DFT results

[r²SCAN+SOC] LaRh2P2(100) surface in I4/mmm, 6.2-Å-thick slab (remark: doubtful: it includes the strain energy of another functional's geometry): surface energy = 1.5 J/m²
[HSE06] silver zinc phosphate(100) surface in I-4, 10.2-Å-thick slab: surface energy = 0.5 J/m²
[PBEsol] hexagonal ZrO in P-62m, (10-11) surface, 5.2 Å film: surface energy = 1.7 J/m²
[PBEsol] Co2AgAl(11-20) surface in P-6m2, 5.3-Å-thick slab: surface energy = 1.7 J/m²
[MACE-MPA-0 (machine-learned potential)] Ag2Cu5 in R-3m, (11-20) surface, 6.7 Å film: surface energy = 1.0 J/m²
[AM05] NbSn2 in I4/mmm, (100) surface, 5.4 Å film (remark: doubtful: it includes the strain energy of another functional's geometry): surface energy = 1.4 J/m²
[LDA] Ti2VSn in P4/mmm, (110) surface, 9.3 Å film (remark: doubtful: it includes the strain energy of another functional's geometry): surface energy = 1.9 J/m²
[HSE06] Fe4NiAl5(110) surface in P4/mmm, 8.1-Å-thick slab (remark: doubtful: it includes the strain energy of another functional's geometry): surface energy = 1.1 J/m²